Computed values

DFT-r2SCAN run on hexagonal ThIn₂ intermetallic in P6/mmm finished: crystallographic density Dx = 9.51 g/cm3, energy above the convex hull of competing phases = 78 meV/atom, E_coh = 3.98 eV/atom, DOS(EF) = 0.52 per eV per atom
DFT-r2SCAN run on chiolite (Al₃Na₅F₁₄) finished: crystallographic density Dx = 3.06 g/cm3, energy above the convex hull of competing phases = -4 meV/atom, E_coh = 4.81 eV/atom [experimental value: density = 2.9 g/cm³ (chiolite)]
r2SCAN+rVV10 run on tetragonal Pb₂OSe in P4/nmm finished: crystallographic density Dx = 8.34 g/cm3, E_coh = 3.81 eV/atom
rev-vdW-DF2 run on orthorhombic CdHSI in Pmn2₁ finished: crystallographic density Dx = 4.76 g/cm3, energy above the convex hull of competing phases = 12 meV/atom
DFT-r2SCAN run on orthorhombic ordered Mg₀.₈Zn₀.₂PtGe in Pnma finished: crystallographic density Dx = 9.81 g/cm3, energy above the convex hull of competing phases = 59 meV/atom, E_coh = 4.29 eV/atom, DOS(EF) = 0.28 per eV per atom
DFT-PBEsol run on tetragonal sodium indium tin telluride NaInSnTe₄ in I-4 finished: crystallographic density Dx = 4.81 g/cm3
DFT-r2SCAN run on orthorhombic Zr₃SiN in Cmcm finished: crystallographic density Dx = 6.31 g/cm3, energy above the convex hull of competing phases = -28 meV/atom, E_coh = 6.61 eV/atom, DOS(EF) = 0.43 per eV per atom
vdW-DF-cx run on trigonal Ge₅Te₄I₂ in P-3m1 finished: crystallographic density Dx = 5.97 g/cm3
r2SCAN+rVV10 run on cubic NbCeSrKO₆ in F-43m finished: crystallographic density Dx = 5.12 g/cm3, energy above the convex hull of competing phases = 85 meV/atom, E_coh = 6.23 eV/atom
r2SCAN+rVV10 run on rhombohedral potassium tin antimonide KSnSb in R3m finished: crystallographic density Dx = 4.29 g/cm3, energy above the convex hull of competing phases = -47 meV/atom, E_coh = 2.83 eV/atom
DFT-r2SCAN run on KMgBO3 in P213 finished: crystallographic density Dx = 2.57 g/cm3, energy above the convex hull of competing phases = 1 meV/atom, E_coh = 5.51 eV/atom [experimental value: density = 2.543 g/cm³ (powder, X-ray density, X-ray diffraction)]
r2SCAN+rVV10 run on KIrAs in P4/nmm finished: crystallographic density Dx = 6.08 g/cm3, energy above the convex hull of competing phases = 29 meV/atom, E_coh = 4.29 eV/atom, DOS(EF) = 0.52 per eV per atom